First-principles data

4H SiC(11-20) on KF(100) was studied in r²SCAN+rVV10, where its work of separation W<sub>sep</sub> equals 1.01 J m-2, its minimum interfacial distance equals 1.73 angstrom and its potential step due to the interface dipole equals 4.81 eV. Within HSE06 with spin–orbit coupling, In<sub>0.125</sub>Al<sub>0.875</sub>N/Al<sub>0.1875</sub>Ga<sub>0.8125</sub>N grown on ZnO(0001) (remark: this method failed a lab check: barrier for holes) is found to have a VBM of In<sub>0.125</sub>Al<sub>0.875</sub>N relative to Al<sub>0.1875</sub>Ga<sub>0.8125</sub>N of -0.305 eV. Within r²SCAN, Hf<sub>2</sub>Si on top of F-terminated diamond(111) is found to have an interfacial energy per unit area (γ<sub>int</sub>) of -3.29 J m-2. a BaF<sub>2</sub>(111)/SrTiO<sub>3</sub>(110) stack was studied in r²SCAN+rVV10 with HSE06 band edges, where its VBM of BaF<sub>2</sub> relative to SrTiO<sub>3</sub> equals -2.92 eV and its CBM of BaF<sub>2</sub> relative to SrTiO<sub>3</sub> equals 2.58 eV.